Computed values

Task: estimate the PBEsol result for Sr2BN2Br [R-3m] (-3% biaxial strain in the (0001) plane, other dimensions held).
Answer: lowest ω$_{opt}$(Γ) (< 0 if imaginary) 56.40 1/cm, average electronic part of the relative permittivity 3.811, static refractive index n(0) averaged over directions 1.952 and birefringence (n$_e$ − n$_o$) 0.100

Task: estimate the HSE06@PBE result for a sheet of GeSb2Te4.
Answer: calculated band gap 0.69 eV

Q: What does rev-vdW-DF2 give for SnPt2S3Se3 [P3m1]?
A: The calculated minimum vertical band gap is 0.764 eV.

Q: What does PBE give for Cs$_2$FI [R-3m, rhombohedral] (under 3 GPa)?
A: The lowest ω$_{opt}$(Γ) (< 0 if imaginary) is 56.40 1/cm and the average electronic part of the relative permittivity is 3.006.

Q: What does PET-MAD-S 1.6 (machine-learned potential) give for a sheet of Bi$_2$Sb$_2$SeTe$_5$ (uniaxial ε = +3% along the shortest lattice translation)?
A: The strain energy per atom is 4.088 meV atom⁻¹ and the σ$_{2D}$ (uniaxial, tensile positive) is 1.334 N/m.

Q: What does PBE give for Ge$_5$SnN$_8$ [Pm, monoclinic] ((100) biaxial strain, ε = +0.5%)?
A: The atomic volume is 13.5 Å³ per atom.

Task: estimate the r²SCAN+rVV10 result for Ba$_2$TiSnO$_6$ [P4/mmm, tetragonal].
Answer: calculated band gap 2.16 eV

Task: estimate the PBE result for GeTiCSn [P3m1, trigonal].
Answer: formation energy per atom 0.47 eV atom⁻¹

Task: estimate the PBEsol result for HfTi$_3$O$_8$ [Immm, orthorhombic] ((001) biaxial strain, ε = +1.5%) (remark: doubtful).
Answer: electron effective mass 1.02 mₑ

Task: estimate the PBEsol result for a sheet of CuSn3O4 (+6% uniaxial strain in its plane, at right angles to a shortest lattice vector, other dimensions held).
Answer: electronic density of states near the Fermi level (within about 0.2 eV) 0.230 states/eV per atom, spin polarization around the Fermi energy 1.52 %, highest spin moment of any atom 0.343 μB, strain energy per atom 27.25 meV atom⁻¹ and σ$_{2D}$ (uniaxial, tensile positive) 4.002 N/m

Q: What does Stillinger-Weber (force field) give for HgZnSeTe [R3m, rhombohedral] ((10-10) biaxial strain, ε = -3%) (remark: without LO-TO splitting)?
A: The top zone-centre optical mode is 313 1/cm.

Q: What does PBE give for magnesia [Fm-3m, cubic]?
A: The lattice parameter along the a axis is 4.247 Å, the crystallographic density D$_x$ is 3.495 g/cc and the nearest-neighbor distance averaged over all atoms is 2.123 Å.
As measured, MgO (Fm-3m) has a = 4.2 Å (periclase, fully sintered) and a density of 3.58 g/cm³ (Irtran 5).